Simulation summary

1. SnWO₅ in Pm, No. 6, uniaxial [100] strain of +1.2%: PBEsol energy difference ΔE with respect to the unstrained lattice 0.773 meV atom⁻¹, σ (uniaxial, tension positive) 1.733 GPa
2. wurtzite InN in P63mc, +1.5% biaxial strain in the (0001) plane: PBEsol energy difference ΔE with respect to the unstrained lattice 4.936 meV atom⁻¹, mean in-plane stress σ∥ (positive = tensile) 3.619 GPa
3. cubic cesium iodide, (110) plane strained biaxially by -2.4%: SCAN energy difference ΔE with respect to the unstrained lattice 5.052 meV atom⁻¹, mean in-plane stress σ∥ (positive = tensile) -0.730 GPa
4. NaAuBr₃ in C2/m, No. 12, shear strain of +2.25% between the [001] and [010] directions: PET-MAD-S 1.6 (machine-learned potential) energy difference ΔE with respect to the unstrained lattice 0.288 meV atom⁻¹, shearing stress 0.125 GPa
5. Al₂TeSe in P6̄m2, No. 187, shear strain of +3% between the [112̄0] and [0001] directions: PET-MAD-S 1.6+D3(BJ) (machine-learned potential) energy difference ΔE with respect to the unstrained lattice 0.606 meV atom⁻¹, shearing stress 0.235 GPa
6. Cu2ZnSnSe4 in I-42m, +1.5% biaxial strain in the (100) plane: PET-MAD-S 1.6 (machine-learned potential) energy difference ΔE with respect to the unstrained lattice 2.064 meV atom⁻¹, mean in-plane stress σ∥ (positive = tensile) 0.942 GPa
7. rhombohedral Ba₂BiTaO₆, +2% biaxial (0001) strain at constant perpendicular cell length: revTPSS energy difference ΔE with respect to the unstrained lattice 11.49 meV atom⁻¹, mean in-plane stress σ∥ (positive = tensile) 5.776 GPa
8. CdCl₂ (cadmium chloride) in R3̄m, No. 166, (0001) plane strained biaxially by -1.5%: r2SCAN+D3(BJ) energy difference ΔE with respect to the unstrained lattice 2.983 meV atom⁻¹, mean in-plane stress σ∥ (positive = tensile) -1.098 GPa
9. Pr₂CuO₄ (praseodymium cuprate) in I4/mmm, No. 139, shear strain of +3.6% between the [100] and [001] directions: PET-OMat-S (machine-learned potential) energy difference ΔE with respect to the unstrained lattice 2.025 meV atom⁻¹, shearing stress 1.256 GPa
10. SnSi₃C₄ in P4̄3m, No. 215, +1.6% uniaxial deformation along [111], cell otherwise fixed: MACE-MPA-0 (machine-learned potential) energy difference ΔE with respect to the unstrained lattice 3.535 meV atom⁻¹, σ (uniaxial, tension positive) 5.959 GPa
11. MgGeSn₂N₄ in C2, No. 5, shear strain of +1.5% between the [001] and [010] directions: MACE-MPA-0 (machine-learned potential) energy difference ΔE with respect to the unstrained lattice 0.297 meV atom⁻¹, shearing stress 0.418 GPa
12. Sn2Sb2Se5 in Cm, -2% uniaxial strain along [100]: r2SCAN energy difference ΔE with respect to the unstrained lattice 1.920 meV atom⁻¹, σ (uniaxial, tension positive) -1.067 GPa
13. zinc-blende BP in F-43m, -2.4% biaxial strain in the (110) plane: MACE-MPA-0 (machine-learned potential) energy difference ΔE with respect to the unstrained lattice 15.22 meV atom⁻¹, mean in-plane stress σ∥ (positive = tensile) -8.969 GPa
14. Mg₂ZnO₃ in P3m1, No. 156, (0001) plane strained biaxially by -1.6%: PET-OMat-S (machine-learned potential) energy difference ΔE with respect to the unstrained lattice 3.915 meV atom⁻¹, mean in-plane stress σ∥ (positive = tensile) -3.306 GPa
15. ScGaN₂ in P4/mmm, No. 123, (001) plane strained biaxially by +4.5%: r2SCAN energy difference ΔE with respect to the unstrained lattice 42.48 meV atom⁻¹, mean in-plane stress σ∥ (positive = tensile) 13.09 GPa
16. Mg2GeO4 in P-3m1, +1.6% uniaxial strain along [11-20], other dimensions held: rigid-ion Morse (force field) energy difference ΔE with respect to the unstrained lattice 1.253 meV atom⁻¹, σ (uniaxial, tension positive) 2.133 GPa
17. Si4CGe3 in Amm2, -0.8% uniaxial strain along [010]: PBE+D3(BJ) energy difference ΔE with respect to the unstrained lattice 0.588 meV atom⁻¹, σ (uniaxial, tension positive) -1.351 GPa
18. Sn₂Ge₃ in R3̄m, No. 166, (0001) plane strained biaxially by +0.8%: PET-OMat-S (machine-learned potential) energy difference ΔE with respect to the unstrained lattice 1.309 meV atom⁻¹, mean in-plane stress σ∥ (positive = tensile) 0.882 GPa
19. Ru5Pt3 in P-6m2, +2.4% biaxial strain in the (0001) plane, other dimensions held: MACE-MPA-0 (machine-learned potential) energy difference ΔE with respect to the unstrained lattice 35.83 meV atom⁻¹, mean in-plane stress σ∥ (positive = tensile) 15.30 GPa
20. GaAlNP in P3m1, No. 156, (0001) plane strained biaxially by -1%: LDA energy difference ΔE with respect to the unstrained lattice 2.363 meV atom⁻¹, mean in-plane stress σ∥ (positive = tensile) -2.662 GPa
21. Ti₃Nb₂VN₆ in Amm2, No. 38, +3% biaxial (001) strain at constant perpendicular cell length: PET-OMat-S (machine-learned potential) energy difference ΔE with respect to the unstrained lattice 35.19 meV atom⁻¹, mean in-plane stress σ∥ (positive = tensile) 17.46 GPa
22. Sb₂Se₂Te, nanosheet, +3% in-plane biaxial strain: PBE energy difference ΔE with respect to the unstrained lattice 12.48 meV atom⁻¹, average in-plane stress (tensile positive) 2.263 N/m
23. HfSi₂O₆ in C222, No. 21, shear strain of +4.5% between the [001] and [100] directions: PBE energy difference ΔE with respect to the unstrained lattice 2.225 meV atom⁻¹, shearing stress 0.999 GPa
24. SnSi₇ in P4̄3m, No. 215, +1% biaxial (001) strain at constant perpendicular cell length: optB88-vdW energy difference ΔE with respect to the unstrained lattice 2.461 meV atom⁻¹, mean in-plane stress σ∥ (positive = tensile) 1.738 GPa